When a short-circuited W(110)/ZrO$_2$(001)/W(110) capacitor with a polar Pca2_1 film (8 cation planes thick, bcc W strained to fit the film, abrupt single-domain model, polarization counted from cubic fluorite, with 1/2 O added and 1/2 H added for each outermost cation at its top interface, polarized toward the top interface, planes counted from the interface that the polarization points away from) is calculated with r2SCAN+rVV10 (remark: not checked against measurements), the out-of-plane polar cation–anion displacement δ$_z$ in cation plane 2 is 0.26 Å, the out-of-plane polar cation–anion displacement δ$_z$ in cation plane 3 is 0.27 Å, the out-of-plane polar cation–anion displacement δ$_z$ in cation plane 4 is 0.28 Å, the out-of-plane polar cation–anion displacement δ$_z$ in cation plane 5 is 0.28 Å, the out-of-plane polar cation–anion displacement δ$_z$ in cation plane 6 is 0.28 Å and the out-of-plane polar cation–anion displacement δ$_z$ in cation plane 7 is 0.28 Å. When the reaction Si-H + H2 → Si-H + H2 of one molecule with one Si-H bond in amorphous SiCN:H with a hydrogen content of 21 at.% (simulation cell Si$_{46}$N$_{32}$C$_{26}$H$_{28}$) (scission of one typical 1.49 Å bond, first shell of attacked Si: 1 H + 1 N + 2 C, of departing H: 1 Si) is calculated with r2SCAN+rVV10 (remark: the glass is a bond-switching model; this glass's gap and easiest reactions may be those of defects), the calculated Γ-point band gap of the cell before the molecule is introduced is 3.15 eV, the calculated Γ–Γ gap of the periodic cell at the reactant-complex geometry is 3.16 eV, the calculated band gap E$_g$ at Γ for the transition structure is 3.07 eV and the calculated E$_g$(Γ) of the product cell is 3.15 eV. When the band of the Si-N stretch of NH bonded to Hf and Si (one mode per cell) at the reacting site after the step N-H* + Hf(MeCp)2Me(OMe) → N-Hf(MeCp)2(OMe)* + CH4 on β-Si$_3$N$_4$(0001) (NH$_2$: 6.0 nm⁻², NH: 6.0 nm⁻²) (A$_{cell}$ = 1.5 nm²) is calculated with DFT (PBEsol) (remark: not checked against measurements; the product may have lower forms; rough, from few k-points), the integrated IR absorption intensity per cell, summed over both in-plane polarisations is 72 km/mol. We ran RPBE//rev-vdW-DF2 on the reaction CH3OH* → CH3* + OH* on Ir(111) precovered with 1.9 acac per nm² (1.61 nm² cell, acac: acetylacetonate) (remark: the barrier may be too high, as the path starts above the reactants' lowest state; only an estimate, as no saddle converged; the reactant is unbound in this method, so this means little) and found that its activation energy (E$_a$) relative to the adsorbed reactant state is 2.15 eV.